Computed values

[r2SCAN molecular dynamics] Br-passivated 2×1 Si(100) surface with each dimer atom capped by a single Br, one impact of a neutral 25 eV Cl atom, incident along the normal, on a line that passes 0.93 Å from Br 2.1 Å above the top and 0.70 Å from Si at the top, slab at 0 K, depths below the host's highest atom, negative above it (remark: one trajectory, not a mean): instantaneous depth of the bombarding particle 30.4 fs into the trajectory = -2.88 Å, instantaneous depth of the bombarding particle 37.9 fs into the trajectory = -2.62 Å, instantaneous depth of the bombarding particle 76.6 fs into the trajectory = -1.48 Å, instantaneous depth of the bombarding particle 209.7 fs into the trajectory = -1.51 Å, instantaneous depth of the bombarding particle 321 fs into the trajectory = -2.16 Å, instantaneous depth of the bombarding particle 429 fs into the trajectory = -1.17 Å
[r²SCAN] amorphous Ga-Zn-O with Ga:Zn = 1:2, Ga atom (bonded to 4 O; to 5 O without the defect; 2.11 Å from the defect) at an O vacancy (charge +2; the missing O was bonded to 1 Ga and 3 Zn; nearest metals Ga at 2.1 Å, Zn at 2.4 Å, Zn at 2.4 Å, Zn at 2.6 Å and Zn at 3.3 Å) (remark: such values missed their lab check; a learned potential made the glass; includes a lasting rearrangement of the glass): C_Q(⁷¹Ga) = 22.8 MHz, asymmetry parameter η of the electric field gradient tensor = 0.52
[rev-vdW-DF2] formation of OOH* and H* from H₂O₂* on the Rh(111) slab with EtCp preadsorbed at a surface density of 1.9 nm⁻², 1.57 nm² cell (remark: this method missed its lab check on clean surfaces' barriers; a reactant or product has no intact minimum): E_a from the adsorbed reactant = 0.50 eV
[PBEsol on HSE06 geometries] cubic Y2O3 in Ia-3, Al on Y's site next to Al on Y's site, charge -1, spin 1/2, on the Y site with 6 O at a mean 2.28 Å and the Y site with 6 O at a mean 2.28 Å, about C1 symmetry, nucleus: Al with 4 O at 1.81 to 1.89 Å, part of the defect, 6.27 Å from the atom with the most spin: ²⁷Al nuclear quadrupole coupling constant (NQCC) = -5.89 MHz, local spin population from Voronoi analysis = 0.000 electrons
[PBEsol on HSE06 geometries] hexagonal BN, Si–O defect pair (Si_B–O_N), at the measured lattice, charge +1, spin 1/2, about Cs symmetry, nucleus: B with 3 N at 1.44 to 1.45 Å, 3.21 Å from the atom with the most spin, mean of 2 alike: isotropic ¹¹B hyperfine coupling constant = -1.36 MHz, ¹¹B anisotropic hyperfine constant b (A∥ = a + 2b) = 1.11 MHz, boron-11 quadrupole coupling constant (QCC) = 3.43 MHz, local spin population from Voronoi analysis = 0.009 electrons
[r2SCAN ΔSCF on r2SCAN+rVV10 geometries] hydroxylated hexagonal La2O3(0001), with 10.0 OH per nm², O atom (bonded to C, and to 2 La of the surface) of intact adsorbed acetic acid, coverage 0.83 per nm² (remark: its lab check passed, but had no case like this; one of several forms of this termination; the surface is metastable, as it has a lower form; at best metastable, as a reacted form is lower; a bond of the surface opens; a little less sure, as it converged slowly): binding energy E_b of the oxygen 1s level with respect to the vacuum level of the surface without adsorbates (calibrated to one measured line) = 534.27 eV
[RPBE//rev-vdW-DF2] AlH2(acac) adsorbed on Al/Cu-terminated η2-CuAl(001) (axes b < c < a), acac: acetylacetonate (remark: the same calculation in rev-vdW-DF2 missed its lab check on binding energies): harmonic Gibbs free energy of adsorption at 10 Pa and 200 °C = 0.45 eV, harmonic Gibbs free energy of adsorption at 10 Pa and 300 °C = 0.78 eV, harmonic Gibbs free energy of adsorption at 10 Pa and 400 °C = 1.10 eV
[ωB97M-V//r2SCAN+rVV10] GaN (101̄0) surface, otherwise clean, reaction N2H4(g) + H* → N2H3* + H2(g) (exchange with a surface group; the molecule's H atom bonds to the surface group's H atom, and the rest of the molecule stays on the surface) at a surface Ga atom, 1.32 nm² cell (remark: not checked against measurements): E_rxn (separated products vs. separated reactants) = -0.46 eV, reaction energy from separated reactants to separated products, best site found = -1.16 eV, ΔE_rxn from the separated reactants to the adsorbed products, prior to desorption = -0.67 eV, desorption energy of the gas-phase product = 0.21 eV
[HSE06 at r2SCAN's lattice] wurtzite ZnO in #186, vacancy–Na defect pair (V_O–Na_Zn), charge -1, Cs symmetry: ⟨d(Na–O)⟩ over 3 O neighbors of the defect Na = 2.171 Å
[rev-vdW-DF2] the reaction N2H4* → 2 NH2* on Pt(111) (remark: not checked against measurements): reaction energy E_rxn, non-interacting separate adsorbates = -0.70 eV
[ωB97M-V//r2SCAN+rVV10 with a CCSD(T) cluster correction] NH₂/NH-terminated β-Si₃N₄(0001) (6.0 and 6.0 nm⁻², respectively), etch step (*N)2(*NH)Si(NH2) + HCl(g) → (*N)2(*NH)SiCl + NH3(g) (HCl replacing NH2), 1.50 nm² cell (remark: not checked against measurements): reaction energy at infinite separation of both reactants and products = -0.42 eV, ΔE_rxn (separated reactants → adsorbed products, before desorption) = -0.69 eV, desorption energy of the volatile product = 0.27 eV
[RPBE on rescaled rev-vdW-DF2 geometries] layer of atomic N on the Cu(111) surface, 5.9 N atoms/nm² (remark: the same calculation in rev-vdW-DF2 missed its lab check on pure metals; metastable, as a structure with two adatoms bonded lies lower): average binding energy per N with μ_N = E(NH₃, g) − (3/2) E(H₂, g), negative if exothermic = 2.42 eV